Cd₄ZnBeS₆ (space group Cm, monoclinic); PBEsol; bulk modulus 69 GPa
PbThRb₂S₄ (space group P2/m, monoclinic); MS0; cell volume per atom 30 Å^3/atom
Ba3SrTa2O9 (space group P-3m1), -1.2% biaxial strain in the (10-10) plane; r2SCAN; computed band-gap energy 3.9 eV
CoIrTiGe (space group I4̄m2, tetragonal), +2% [001] uniaxial strain; r²SCAN+rVV10; strain-induced change in total energy 4.194 meV atom⁻¹; tension-positive uniaxial stress 5.145 GPa
Co2FeSi (space group Fm-3m); SCAN; magnetic moment per atom 1.5 Bohr magnetons per atom [observed: saturation moment per atom = 1.5 μB (L2_1 Heusler)]
Ba₄Te₃O (space group Pm3̄m, cubic); PBEsol; cell volume per atom 38 Å^3/atom
CaMgBa₂Se₄ (space group P2/m, monoclinic); r2SCAN; ρ_calc 4.593 g/cc; average nearest-neighbor distance ⟨dNN⟩ 3.008 Å; cell length a 7.567 Å; b lattice parameter 4.363 Å; unit cell dimension c 7.604 Å; β (conventional cell) 109.4 degrees
CdMg₂Se₂Te (space group Cmc2₁, orthorhombic); DD-RSH-CAM+SOC; computed band-gap energy 3.2 eV